Computed values

We ran ωB97M-V//ωB97X-D3(BJ) on the gas-phase reaction Ti(N(CH3)2)4 + cyclo[NHSiH2NHSiH2] → Ti(NHSiH2NHSiH2N(CH3)2)(N(CH3)2)3 (second reactant: a molecular model of a silazane ring of two Si; surface modeled: silicon nitride) (remark: not checked against measurements; a structure keeps a stray imaginary mode) and found that its ΔH_rxn at 298 K is -119.6 kJ mol⁻¹, its free enthalpy of reaction ΔrG at 100 °C and 1 bar is -52.7 kJ mol⁻¹, its free enthalpy of reaction ΔrG at 200 °C and 1 bar is -34.3 kJ mol⁻¹, its free enthalpy of reaction ΔrG at 300 °C and 1 bar is -16.0 kJ mol⁻¹ and its free enthalpy of reaction ΔrG at 400 °C and 1 bar is 2.2 kJ mol⁻¹. We ran r²SCAN on an In atom (with a share of the trapped electrons; neighbours O at 2.13, 2.14, 2.15 and 2.33 Å; nearest metal In at 2.74 Å; 4.39 Å from the defect) at interstitial H (charge -1; as a hydroxyl; nearest metals Ga at 2.4 Å, In at 2.6 Å, In at 2.7 Å, In at 2.7 Å and In at 3.2 Å) in amorphous In-Ga-Zn-O (In:Ga:Zn = 10:1:1) (remark: a learned potential made the glass; metals trap two of the electrons, and in HSE06 such forms are almost never as stable as charge +1; includes a lasting rearrangement of the glass) and found that its excess s-electron population in the atomic sphere over that of the same atom in the absence of the defect is 0.11. When the gas-phase ion-pair formation e⁻ + Nb(O)H(OiPr)2 → NbH(OiPr)2⁺ + O⁻ + e⁻ is calculated with r²SCAN-D4//ωB97X-D3(BJ) (remark: not checked against measurements), the thermochemical reaction threshold ΔE(0 K) is 12.50 eV. We ran HSE06-D3//r²SCAN+rVV10 on CO on clean monoclinic ZrO2(001) (coverage 0.93 per nm², intact) (remark: the surface is metastable, as it has a lower form; a bond of the surface opens) and found that its adsorption energy (negative if bound) is -1.48 eV. We ran optB86b-vdW on r²SCAN geometries on Mg diffusion via vacancies in hexagonal VN in P-6m2 (on V's site, paired with a vacancy of V, rich limits set by the pure elements or spontaneous vacancies, ignoring other compounds) (remark: the same calculation in r2SCAN missed its lab check; a structure wasn't relaxed in its final electronic state; diffusion in real samples may be far faster) and found that its activation energy of diffusion with equilibrium vacancies, V-rich is 6.69 eV and its activation energy of diffusion with equilibrium vacancies, N-rich is 3.95 eV. When SiF2CH3* → CH3* + SiF2* on the Mo/Si-terminated tetragonal MoSi2(110) surface is calculated with harmonic transition-state theory on r²SCAN+rVV10//rev-vdW-DF2 (remark: the same calculation in rev-vdW-DF2 missed its lab check on barriers), the lg(k_fwd/s⁻¹) at 200 °C is 2.2, the lg(k_fwd/s⁻¹) at 300 °C is 3.9, the lg(k_fwd/s⁻¹) at 400 °C is 5.2 and the common logarithm of the rate constant of the back reaction in s⁻¹ per site, at 300 °C and unit coverages is 8.9. We ran r²SCAN on S replacing O adjacent to Na replacing Zn (S_O–Na_Zn) in B4 ZnO (charge +3, C1 but nearly Cs symmetry, local vibrational mode: the 5th highest of 6 found about its light atoms, in a phonon gap) (remark: its lab check passed, but had no case like this; further local modes may be missing) and found that its harmonic isotope shift for ³²S → ³⁴S at the S atom of the defect is -1.3 cm⁻¹. When Ti replacing Hf adjacent to C replacing O (Ti_Hf–C_O) in orthorhombic HfO2 in Pca2_1 (charge +1, spin 1/2, on the O site with 3 Hf at a mean 2.10 Å, about C1 symmetry, nucleus: C with 1 O at 1.41 Å, 1 Ti at 1.94 Å and 1 Hf at 2.28 Å, part of the defect and with the most spin) is calculated with HSE (remark: this charge is never the stable one; the electron may be partly the host's own), the smallest-magnitude principal value of the ¹³C hyperfine tensor is -0.57 MHz, the middle principal component of the carbon-13 HFC tensor (ordered by magnitude) is 11.3 MHz, the largest-magnitude principal component of the carbon-13 HFC tensor is 172 MHz and the core spin-polarisation contribution to the ¹³C Fermi contact term is -66.4 MHz. We ran r²SCAN on a freestanding NW (wire axis ∥ [110], D = 0.6 nm) of cubic HfN in Fm-3m (8 atoms per repeat, as Hf4N4) (remark: not checked against measurements; magnetic here, unlike the bulk, perhaps spuriously) and found that its formation energy per atom relative to the parent bulk crystal at 0 K is 1.219 eV per atom and its effective surface energy γ_eff at 0 K (excess energy per nominal area) is 2.58 J/m^2. When the product complex of the gas-phase protolysis Hf(N(CH3)2)4 + H2O2 → Hf(N(CH3)2)3(OOH) + HN(CH3)2 (singlet) is calculated with ωB97X-D3(BJ), the entropy relative to the separated reactants at 298 K and 1 bar is -190.6 J/(mol K) and the Hirshfeld charge of the first reactant fragment is 0.07 e. When hydrogen interstitial defect in a-Sn-Zn-O, Sn/Zn = 1/1 (155-atom sample no. 3) is calculated with HSE06 (relaxed in HSE06) + transition-state theory with r²SCAN prefactors (remark: a learned potential made the glass; the activation energy is too high, to judge by measurements on In-Ga-Zn oxides), the diffusion activation energy of the defect (charge state +1, 100–400 °C) is 1.02 eV and the log10 D0 (cm²/s), q = +1, 100–400 °C is -2.3. When the near-interface indium dangling bond (backed by two phosphorus atoms and one oxygen atom) in a stack of Al2O3 on indium-terminated InP(001) (0.4 Å into the InP from interface 2, the lower cation-terminated (001) face of InP against Al2O3, total charge 0, reaction: In• + HCl → In-Cl + H) is calculated with LC-ωPBE (remark: one path at one site in one model; the dangling bond's spin starts on another atom; may include a change elsewhere in the stack; not checked against measurements), the reaction energy at infinite separation of reactants and products is 0.51 eV.